{"formula": "CrMn2Co", "sg": "Fm-3m", "case": "+1.6% biaxial strain in the (110) plane", "xc": "r²SCAN", "mean density of states in a window of roughly ±0.2 eV centred on E_F [states/eV per atom]": 1.102, "average Fermi velocity [10⁵ m/s]": 1.876, "spin polarisation of the electronic states near the Fermi level [%]": 65.36, "maximum local spin moment [μ_B]": 3.410, "atomic orbital magnetic moment (most magnetic element) [μ_B]": 0.010, "energy relative to the unstrained structure [meV atom⁻¹]": 0.328}
{"formula": "Ba2NiAs2", "sg": "I4/mmm", "xc": "PBEsol+SOC", "mean density of states in a window of roughly ±0.2 eV centred on E_F [states/eV per atom]": 0.937, "maximum local spin moment [μ_B]": 0.584, "maximum on-site orbital magnetic moment (absolute value) [μ_B]": 0.038}